Computed values

C5H3ClCuN2O2 (Pbcm)
functional: r²SCAN+rVV10 shifted to the HSE06 gap
n(0): 1.82
high-frequency dielectric constant ε_∞: 3.31
refractive index at 589 nm: 1.88
long-wavelength birefringence: 0.309
refractive-index anisotropy at 589 nm: 0.335
constringence: 16

KC2O2N5 (P-1)
functional: r²SCAN shifted to the HSE06 gap
n(0): 1.79
high-frequency dielectric constant ε_∞: 3.22
refractive index at 589 nm: 1.85
long-wavelength birefringence: 0.395
refractive-index anisotropy at 589 nm: 0.444
constringence: 17

KCeP4O12 (P21)
functional: r²SCAN+U shifted to the HSE06 gap
n(0): 1.55
high-frequency dielectric constant ε_∞: 2.41
refractive index at 589 nm: 1.56
long-wavelength birefringence: 0.008
refractive-index anisotropy at 589 nm: 0.008
constringence: 96

Zn3Sr2As2O2 (I4/mmm)
functional: r²SCAN shifted to the HSE06 gap
n(0): 2.82
high-frequency dielectric constant ε_∞: 7.94
refractive index at 589 nm: 3.13
long-wavelength birefringence: 0.021
refractive-index anisotropy at 589 nm: 0.021
energy at which direct absorption first reaches 1 per micrometre: 1.86 eV